Computed values

When SbBN2 in #11 is calculated with r2SCAN+D3(BJ), the mean Sb-site bond distance (CN = 7) is 3.002 Å.